DFT results

| Formula | Symmetry | System | Method | Remark | Result |
|---|---|---|---|---|---|
| (0001)-oriented wurtzite Al0.67Sc0.33N between short-circuited titanium-terminated TiN(111) electrodes | - | 8 cation planes, ordered zigzag-chain alloy, strained rock-salt TiN (film lattice), abrupt monodomain, Ru replacing the metal of the top electrode's first plane, P away from the top interface | LDA on r2SCAN+rVV10 geometries | the same calculation in HSE06 missed its lab check; the electrode is strained by up to 5.6%; an electrode reconstructed | Φn (P pointing away from the interface) 1.37 eV; EC − EF at the interface that the polarisation points towards 1.30 eV; hole Schottky barrier height with polarization pointing away from the interface 1.42 eV; p-type Schottky barrier with polarisation pointing towards the interface 1.48 eV |
| intragranular diffusion of Zn in bulk Mo | - | - | PBEsol | the same calculation in r2SCAN missed its lab check | Zn–V pair migration energy (Mo sites) 1.36 eV |
| diamond cubic silicon | Fd-3m | pair made of the Cr interstitial and a substitutional B impurity, total magnetization (μB): 4 for q = +1, 5 for q = 0 | HISS | such values missed their lab check | spectral width of the emission at T = 0 K (e⁻ capture, initial q = +1) 0.07 eV; luminescence band width at 0 K for capture of a hole by the defect with charge 0 0.07 eV |
| Si:V (Fd-3m, [V] = 3.9×10²⁰ cm⁻³, 0.781% of Si sites) | - | periodic dopants in the neutral charge state, lattice vectors of the r2SCAN-relaxed undoped host, spin-orbit effects omitted | r2SCAN | not checked against measurements; its carriers are neither clearly free nor bound | magnetic moment per impurity atom 2.64 μ_B; local magnetic moment of V 2.06 μ_B; spin moment on the atoms adjacent to V -0.08 μ_B |
| Pd atom inserted into amorphous Ir45Ta55 | - | initial guess: largest voids, structure relaxed, mean across sites | PBEsol on r2SCAN geometries | not checked against measurements; a learned potential made the glass | E_sol vs. bulk Pd -0.17 eV; transition-state solution energy for the easiest hop, relative to bulk palladium 1.40 eV |
| bixbyite indium(III) oxide | Ia-3 | pair made of the O self-interstitial and Ti at the In position, charge +2, spin 1/2, on the In site with 6 O at a mean 2.19 Å, about C1 symmetry, nucleus: In with 6 O at 2.08 to 2.29 Å, 3.21 Å from the atom with the most spin | HSE06 | - | e²Qq/h of ¹¹⁵In 177 MHz; asymmetry of the EFG tensor 0.16; local spin population from Voronoi analysis -0.001 electrons; s-projected spin magnetization within the atom's PAW sphere -0.001 electrons; p-projected spin magnetization within the atom's PAW sphere -0.001 electrons |
| monoclinic hafnia | P2_1/c | pair made of the O vacancy and Lu at the Hf position, O site type: 3 × Hf at mean 2.08 Å, spin polarization 1 μB at q = 0 and 0 μB at q = -1 | r2SCAN | the host also self-traps holes; such energies were too low in their lab check | classical (Franck-Condon) emission energy for radiative hole capture at charge -1 2.87 eV |
| TiAl3 (titanium trialuminide) | I4/mmm | P interstitial, p(P2) = 1 bar, compound formation neglected | r2SCAN | not checked against measurements | base-10 logarithm of the solid solubility of phosphorus at 100 °C in atoms per matrix atom -11.7; base-10 logarithm of the solid solubility of phosphorus at 400 °C in atoms per matrix atom -8.7; base-10 logarithm of the solid solubility of phosphorus at 800 °C in atoms per matrix atom -7.2 |